Formula  Symmetry  Case  Theory  Result  observed
Rb2MnGeCl6  Fm-3m  -  HSE06  formation energy -1.58 eV per atom  -
CuMn2InTe4  I-42m  transition: Néel  PBE force theorem  Curie-Weiss temperature by the force theorem -580 K; magnon bandwidth by the force theorem 56 meV; magnon speed by the force theorem 28.7 km/s  -
inverse spinel nickel cobalt oxide  No. 74  -  r2SCAN+U  volume 9.7 Å³ per atom  -
boric oxide (B2O3)  No. 9  -  r2SCAN+rVV10  shear modulus 41 GPa; Young's modulus 100 GPa  B2O3 (amorphous): shear modulus 6.4 GPa (solid-like (unrelaxed) modulus of the glass), Young's modulus 17 GPa